Calculations on Hf5Mn4Zn (space group P4/mmm) with r²SCAN yield a saturation magnetisation μ_0M_s of 0.37 T and a Fermi-level spin polarization of -40 %.
With r²SCAN, we obtain for ScVAu4 (space group P4/mmm) a distance between nearest gold atoms of 2.75 Å, a d_NN(V–Au) of 2.82 Å and a d_NN(Sc–Au) of 2.86 Å.
Calculations on K2Cu2OsO6 (space group R-3m) with r2SCAN+U yield a d_NN(Os–O) of 1.86 Å, a d_NN(Cu–O) of 1.87 Å and a d_NN(K–O) of 2.79 Å.
Calculations on MgNiO3 (space group R-3) with r2SCAN+U yield an electron effective mass in the ab plane of 6.5 m0 and a c-axis electron effective mass of 4.7 m0.
Calculations on LaY5Cu4 (space group P4/mmm) with r²SCAN yield an interband imaginary permittivity ε″ at 0.5 eV of 73, an interband imaginary permittivity ε″ at 0.75 eV of 57, an interband imaginary permittivity ε″ at 1 eV of 35, an interband imaginary permittivity ε″ at 1.25 eV of 22, an interband imaginary permittivity ε″ at 1.5 eV of 16 and an interband imaginary permittivity ε″ at 2 eV of 11.
With r²SCAN, we obtain for KLiTiS3 (space group C2/c) an avg. Bader vol. (K) of 21.0 Å3, an avg. Bader vol. (Li) of 3.7 Å3, an avg. Bader vol. (Ti) of 9.6 Å3 and an avg. Bader vol. (S) of 32.8 Å3.
With r2SCAN+rVV10, we obtain for Cs4GeBr6 (space group R-3c) an electron density-of-states effective mass of 1.5 m0, an effective density of states in the conduction band at room temperature of 4.5e+19 cm^-3, a gap to the next-higher conduction band of 0.15 eV, a hole eff. mass of 6.2 m0, a m_h* (DOS) of 6.2 m0 and an effective density of states in the valence band at room temperature of 3.9e+20 cm^-3.
With r2SCAN+rVV10, we obtain for RbHgRhCl6 (space group P312) a principal component of the electric field gradient at the chlorine site of 16.5 ×10²¹ V/m², an EFG asymmetry (Cl) of 0.85, a Cl NQCC (absolute value) of 32.6 MHz and a highest NQR transition frequency for Cl of 18.2 MHz.
With r2SCAN+rVV10, we obtain for InIBr2 (space group C2/m) an average electron effective mass of 1.10 m0.
With r²SCAN, we obtain for ScCoGa2 (space group Cmcm) a modulus of elasticity in shear of 50.0 GPa, a Young modulus of 132 GPa, a ν of 0.32, a density ρ of 6.62 g/cm^3, a bulk modulus under hydrostatic loading of 119 GPa and an elastic anisotropy (universal index) of 1.8.
With r²SCAN, we obtain for LaNbGe3 (space group P6_3/mmc) a stiffness coefficient c11 of 205 GPa, a stiffness coefficient c12 of 69.4 GPa, a stiffness coefficient c13 of 62.4 GPa, a stiffness coefficient c33 of 182 GPa and a stiffness coefficient c44 of 69.5 GPa.
With r²SCAN, we obtain for Ta6MnRu (space group I4/mmm) a reflectivity (450 nm) of 54 %, a reflectivity (550 nm) of 55 %, a reflectivity (633 nm) of 57 % and a reflectivity (650 nm) of 58 %.
Calculations on K2BaPuO4 (space group P2/m) with r²SCAN yield a volume of 18.6 Å^3/atom.
Calculations on CsCeCl5 (space group C2/c) with HSE yield a calculated smallest direct gap of 2.94 eV, a calculated fundamental gap including spin–orbit effects of 2.77 eV and a calculated min. direct gap (incl. SOC) of 2.79 eV.
With r2SCAN shifted to the HSE06 gap, we obtain for CaLaON (space group Pmma) a refractive index in the long-wavelength limit of 2.18, an ε_inf of 4.74, a refractive index at a wavelength of 589 nm of 2.31, a long-wavelength birefringence of 0.306, an optical anisotropy Δn (589 nm) of 0.352 and an E_onset (direct absorption, α = 1/μm) of 2.44 eV.
Calculations on Zr3RhPd2Al3 (space group P-62m) with r²SCAN yield an interband imaginary permittivity ε″ at 0.5 eV of 38, an interband imaginary permittivity ε″ at 0.75 eV of 37, an interband imaginary permittivity ε″ at 1 eV of 24, an interband imaginary permittivity ε″ at 1.25 eV of 24, an interband imaginary permittivity ε″ at 1.5 eV of 28 and an interband imaginary permittivity ε″ at 2 eV of 23.
With r2SCAN shifted to the HSE06 gap, we obtain for EuO2 (space group C2/m) a refractive index in the long-wavelength limit of 2.03, an ε_inf of 4.13, a refractive index at a wavelength of 589 nm of 2.10, a long-wavelength birefringence of 0.114, an optical anisotropy Δn (589 nm) of 0.133 and an Abbe no. of 17.
Calculations on ordered Ag7Sn0.5Ge0.5 (space group Amm2) with r²SCAN yield an Ag-4d N(E_F) per eV per Ag atom of 0.038, a Sn-5s N(E_F) per eV per Sn atom of 0.095, a Sn-5p N(E_F) per eV per Sn atom of 0.45, a Ge-4s N(E_F) per eV per Ge atom of 0.087 and a Ge-4p N(E_F) per eV per Ge atom of 0.46.
Calculations on Sc2AlVO6 (space group R3) with r2SCAN+U shifted to the HSE06 gap yield an E_onset (direct absorption, α = 1/μm) of 3.16 eV, a calculated optical absorption onset relative to E_g of 0.09 eV, an E_onset (direct absorption, α = 10/μm) of 5.30 eV, a linear absorption coefficient (direct transitions, 589 nm) of 0.00 per μm and an ideal solar cell efficiency for a 0.5 μm thick absorber with direct absorption only of 1.5 %.
Calculations on BaSr3Ca8 (space group Cm) with r²SCAN yield a stiffness coefficient c46 of 2.4 GPa.
With r2SCAN+rVV10, we obtain for Ni2SbSe3 (space group R-3m) an average partial charge on nickel by Bader partitioning of 0.29 e, an average partial charge on antimony by Bader partitioning of 0.43 e and an average partial charge on selenium by Bader partitioning of -0.33 e.
With r2SCAN shifted to the HSE06 gap, we obtain for Ce2MnO2Te2 (space group C2/m) a calculated optical absorption onset relative to E_g of 0.11 eV, an E_onset (direct absorption, α = 10/μm) of 3.11 eV, a linear absorption coefficient (direct transitions, 589 nm) of 0.90 per μm and an ideal solar cell efficiency for a 0.5 μm thick absorber with direct absorption only of 18.4 %.
With r²SCAN, we obtain for Zr6MnGa2 (space group P-62m) a gallium 4p occupation number per atom of 2.5 and a mean energy of the filled gallium 4p states measured from the Fermi level of -1.93 eV.
With r²SCAN, we obtain for NiCuGa2 (space group Pnma) a Drude plasma frequency of 5.47 eV, a root mean square (RMS) electron velocity on the Fermi surface of 7.64 ×10⁵ m/s, a figure of merit ρ_0λ of 13.6 ×10⁻¹⁶ Ω m², a minimum unscreened plasma frequency of 4.28 eV, a largest principal plasma frequency of 7.29 eV and a resistivity–mean free path product along the best axis of 8.69 ×10⁻¹⁶ Ω m².
With r2SCAN+rVV10, we obtain for Y8SnGe3Te4 (space group R-3m) an yttrium 4d occupation number per atom of 2.0, a mean energy of the filled yttrium 4d states measured from the Fermi level of -2.36 eV, a tin 5s occupation number per atom of 1.3, a mean energy of the filled tin 5s states measured from the Fermi level of -6.98 eV, a tin 5p occupation number per atom of 3.2 and a mean energy of the filled tin 5p states measured from the Fermi level of -1.28 eV.
With HSE, we obtain for NaAg2InCl6 (space group R3) a calculated E_gap of 3.47 eV.
With r²SCAN, we obtain for LaAu4GaAl8 (space group I4/mmm) an average interband ε₂ between 800 and 2500 nm of 32.
With r²SCAN, we obtain for Pt2Si (space group P-62m) an electronic DOS at the Fermi energy of 0.18 per eV per atom.
Calculations on Er2Au2In (space group P4/mbm) with r²SCAN yield a volume-normalised absorption cross-section of a small spherical particle in water over 400–700 nm of 21 μm²/μm³ and a volume-normalised absorption cross-section of a small spherical particle in water over 700–1350 nm of 4.2 μm²/μm³.
Calculations on cubic potassium hexabromotellurate (space group Fm-3m) with r2SCAN+rVV10 shifted to the HSE06 gap yield a refractive index in the long-wavelength limit of 2.20, an ε_inf of 4.85, a refractive index at a wavelength of 589 nm of 2.43, an E_onset (direct absorption, α = 1/μm) of 2.73 eV, a calculated optical absorption onset relative to E_g of 0.36 eV and an E_onset (direct absorption, α = 10/μm) of 2.86 eV.
Calculations on K3NdSm2O6 (space group C2/m) with r²SCAN yield an average electron effective mass of 0.70 m0.
Calculations on Sr3CaMn2O5S2 (space group I-4m2) with r²SCAN yield an average electron effective mass of 0.91 m0.